DFT results

compound & system & method & remark & result \\
\hline
Al-on-Hf substitutional defect near the amorphous HfO2/amorphous Al2O3 heterointerface & 2.2 Å into the amorphous HfO2 from interface 2, at a site bonded to 6 O & r2SCAN & one site in one model; a metastable level in HSE06; involves a charge at which the stack's own anions bond to each other; not converged with the cell's size; the same calculation in HSE06 missed its lab check & transition level above valence band of amorphous HfO2 (+1/0) 0.72 eV \\
oxygen vacancy with incorporated nitrogen near the interface between amorphous HfO2 and the amorphous SiO2 beneath it & 2.7 Å into the amorphous HfO2 from interface 1 & HISS & one site in one model; the same calculation in HSE06 missed its lab check & transition level above valence band of amorphous HfO2 (+1/-1) 2.78 eV \\